DFT results

Sn(100) on top of tetragonal zirconia-structured ZrO2(101) by r²SCAN+rVV10 with HSE06 band edges -> n-type SBH 1.41 eV
interface between NiAs and 4H-SiC(0001) by r²SCAN with HSE06 band edges (remark: this method failed its lab check) -> n-type SBH 1.08 eV, p-type SBH 2.06 eV
As in place of Si at the interface of TiN(111) on Si(111), 1.95×10¹⁴ per cm² by DFT (r2SCAN) (remark: a lone dopant may differ; an idealized interface; this method failed its lab check) -> n-type Schottky barrier height 0.45 eV, valence-band Schottky barrier 0.33 eV
Sc(0001)/ML MoSSe (Se side down) by r²SCAN+rVV10 with HSE06 band edges (remark: this method failed a lab check: a barrier's change between two contacts, against spectra) -> n-type SBH 0.663 eV, p-type SBH 1.284 eV
interface between ZrSi2 and Si(001), with Sb segregated at the interface by r²SCAN with HSE06 band edges (remark: this method failed its lab check) -> n-type SBH 0.23 eV, p-type SBH 0.89 eV
film of ThIr5(0001) (P6/mmm) on GaS(0001) (P6_3/mmc) by r²SCAN+rVV10 with HSE06 band edges (remark: this method failed a lab check: a barrier's change between two metals on one substrate) -> n-type SBH 0.65 eV, p-type SBH 1.63 eV
film of HfSiS(001) (P4/nmm) on MgTe2(100) (Pa-3) by r²SCAN+rVV10 with HSE06 band edges (remark: this method failed a lab check: a barrier's change between two metals on one substrate) -> n-type SBH 0.63 eV, p-type SBH 1.11 eV
film of NbGa3(001) (I4/mmm) on FeS2(100) (Pa-3) by r²SCAN+rVV10 with HSE06 band edges (remark: this method failed a lab check: a barrier's change between two metals on one substrate) -> n-type SBH 0.66 eV, p-type SBH 1.58 eV
interface between InBi and ZnO(10-10) by r²SCAN with HSE06 band edges (remark: this method failed its lab check) -> n-type SBH -0.02 eV, p-type SBH 2.52 eV
interface between LaPt2 and CdTe(001) by r²SCAN with HSE06 band edges (remark: this method failed its lab check) -> n-type SBH 0.37 eV, p-type SBH 0.87 eV
TiSi on Si(110) by r²SCAN with HSE06 band edges (remark: this method failed its lab check) -> n-type SBH 0.41 eV, p-type SBH 0.71 eV
Cu3Au(111) on top of AlN(11−20) by r²SCAN+rVV10 with HSE06 band edges -> n-type SBH 3.09 eV